CuO (space group P42/mmc), (101) surface, 7.6 Å film; r2SCAN meta-GGA (remark: doubtful: it includes the strain energy of another functional's geometry); γ_surf 0.82 J/m²